Calculated properties

## Fe4Zn3Bi6O24 (space group No. 2)
r2SCAN+U results
shortest Fe–O bond length: 1.84 angstrom
shortest Zn–O bond length: 1.87 angstrom
shortest Bi–O bond length: 2.00 angstrom

## Ga2Ir4MgSc (space group No. 123)
r2SCAN meta-GGA results
shortest Ir–Ga bond length: 2.64 angstrom
shortest Mg–Ir bond length: 2.64 angstrom
shortest Sc–Ir bond length: 2.68 angstrom

## AlCaAs (space group No. 63)
r2SCAN meta-GGA results
shortest Al–As bond length: 2.57 angstrom
shortest Ca–As bond length: 3.01 angstrom

## Ba4SeCl6 (space group No. 44)
r2SCAN+rVV10 results
shortest Ba–Cl bond length: 3.03 angstrom
shortest Ba–Se bond length: 3.13 angstrom

## CoV12Ge3 (space group No. 47)
r2SCAN meta-GGA results
minimum V–V interatomic distance: 2.18 angstrom
shortest V–Co bond length: 2.59 angstrom
shortest V–Ge bond length: 2.60 angstrom

## VRu4Ga3 (space group I4/mmm)
r2SCAN meta-GGA results
shortest Ru–Ga bond length: 2.59 angstrom
shortest V–Ru bond length: 2.59 angstrom

## C8H8N2 (space group No. 19)
r2SCAN+rVV10 results
shortest H–N bond length: 1.03 angstrom
shortest C–H bond length: 1.08 angstrom
shortest C–N bond length: 1.32 angstrom
minimum C–C interatomic distance: 1.38 angstrom

## CuNi4Y2Sb3 (space group No. 115)
r2SCAN meta-GGA results
shortest Ni–Sb bond length: 2.43 angstrom
shortest Ni–Cu bond length: 2.45 angstrom
shortest Y–Sb bond length: 3.20 angstrom

## In2Mg3K (space group No. 71)
r2SCAN meta-GGA results
shortest Mg–In bond length: 2.90 angstrom
minimum K–K interatomic distance: 3.39 angstrom

## CsLaSe2O6 (space group No. 15)
r2SCAN meta-GGA results
shortest Se–O bond length: 1.69 angstrom
shortest La–O bond length: 2.48 angstrom
shortest Cs–O bond length: 2.98 angstrom

## Co2TbB2 (space group No. 139)
r2SCAN meta-GGA results
shortest Co–B bond length: 1.98 angstrom
shortest Tb–B bond length: 2.90 angstrom

## InRhLa (space group No. 189)
r2SCAN meta-GGA results
shortest Rh–In bond length: 2.78 angstrom
shortest La–Rh bond length: 3.09 angstrom

## Ba3CaTe4 (space group Cmmm)
r2SCAN+rVV10 results
shortest Ca–Te bond length: 3.31 angstrom
shortest Ba–Te bond length: 3.43 angstrom

## VScRbBr6 (space group No. 163)
r2SCAN+U+rVV10 results
shortest Sc–Br bond length: 2.65 angstrom
shortest V–Br bond length: 2.65 angstrom
shortest Rb–Br bond length: 3.37 angstrom

## Al2PtCoFe2Ti2 (space group No. 115)
r2SCAN meta-GGA results
shortest Ti–Co bond length: 2.52 angstrom
shortest Ti–Fe bond length: 2.52 angstrom
shortest Fe–Al bond length: 2.54 angstrom
shortest Pt–Al bond length: 2.60 angstrom

## C10H16Cl4CoN6O2 (space group No. 15)
r2SCAN+rVV10 results
shortest N–H bond length: 1.02 angstrom
shortest C–H bond length: 1.08 angstrom
shortest C–O bond length: 1.22 angstrom
shortest C–N bond length: 1.32 angstrom
shortest H–Cl bond length: 2.12 angstrom
shortest Co–Cl bond length: 2.25 angstrom

## SrCa3Se4 (space group P4/mmm)
r2SCAN+rVV10 results
shortest Ca–Se bond length: 2.92 angstrom
shortest Sr–Se bond length: 3.00 angstrom

## C6H18CoHgN4Sb2Se5 (space group No. 2)
r2SCAN+rVV10 results
shortest N–H bond length: 1.02 angstrom
shortest H–C bond length: 1.09 angstrom
shortest N–C bond length: 1.47 angstrom
shortest N–Co bond length: 2.06 angstrom
shortest Co–Se bond length: 2.47 angstrom
shortest H–Se bond length: 2.54 angstrom

## TiAuCsSe3 (space group No. 12)
r2SCAN+rVV10 results
shortest Ti–Se bond length: 2.38 angstrom
shortest Au–Se bond length: 2.43 angstrom
shortest Cs–Se bond length: 3.72 angstrom

## AlMg2Sc6 (space group No. 164)
r2SCAN meta-GGA results
shortest Sc–Al bond length: 2.94 angstrom
minimum Sc–Sc interatomic distance: 2.99 angstrom
shortest Sc–Mg bond length: 3.09 angstrom

## WCl4 (space group P-1)
r2SCAN+U+rVV10 results
shortest W–Cl bond length: 2.31 angstrom

## Cu4ScY5 (space group No. 123)
r2SCAN meta-GGA results
shortest Y–Cu bond length: 2.97 angstrom
minimum Sc–Sc interatomic distance: 3.46 angstrom

## Ni12Mn3Si (space group No. 123)
r2SCAN meta-GGA results
minimum Ni–Ni interatomic distance: 2.43 angstrom
shortest Ni–Si bond length: 2.43 angstrom
shortest Mn–Ni bond length: 2.50 angstrom

## InSc3C2 (space group No. 194)
r2SCAN meta-GGA results
shortest Sc–C bond length: 2.20 angstrom
minimum In–In interatomic distance: 3.36 angstrom

## GaPd14Sc (space group No. 123)
r2SCAN meta-GGA results
shortest Pd–Ga bond length: 2.74 angstrom
minimum Pd–Pd interatomic distance: 2.75 angstrom
shortest Sc–Pd bond length: 2.76 angstrom

## Mg3Pd4Au (space group Pmmm)
r2SCAN meta-GGA results
shortest Mg–Pd bond length: 2.69 angstrom
shortest Pd–Au bond length: 2.76 angstrom

## CaInB2O6 (space group No. 148)
r2SCAN meta-GGA results
shortest B–O bond length: 1.37 angstrom
shortest In–O bond length: 2.16 angstrom
shortest Ca–O bond length: 2.36 angstrom

## MoScLaO6 (space group No. 149)
r2SCAN meta-GGA results
shortest Mo–O bond length: 1.92 angstrom
shortest Sc–O bond length: 2.08 angstrom
shortest La–O bond length: 2.45 angstrom

## Cu6Ba2As5 (space group No. 139)
r2SCAN meta-GGA results
shortest Cu–As bond length: 2.41 angstrom
shortest Ba–As bond length: 3.41 angstrom

## Pd2MgSb (space group No. 194)
r2SCAN meta-GGA results
shortest Mg–Pd bond length: 2.68 angstrom
shortest Pd–Sb bond length: 2.73 angstrom

## Ti2TaW2Mo4 (space group C2/m)
r2SCAN meta-GGA results
minimum W–W interatomic distance: 2.64 angstrom
minimum Mo–Mo interatomic distance: 2.67 angstrom
shortest Ti–Mo bond length: 2.73 angstrom
shortest Ta–Mo bond length: 2.75 angstrom

## AuCu3Sr4 (space group No. 25)
r2SCAN meta-GGA results
minimum Cu–Cu interatomic distance: 2.51 angstrom
shortest Cu–Au bond length: 2.65 angstrom
shortest Sr–Cu bond length: 3.11 angstrom
shortest Sr–Au bond length: 3.24 angstrom